DFT results

the reaction CH2CHCC* + O* → CHCHCC* + OH* on Rh(100) by rev-vdW-DF2 → dTS(C-H), breaking bond 1.35 Å, r(H···O) of the newly forming bond in the transition structure 1.33 Å, magnitude of the TS imaginary frequency with the slab atoms held fixed 1436 1/cm, transition-state net Bader charge of the adsorbate -1.14 e, E_ZPE(TS) − E_ZPE(IS) -0.14 eV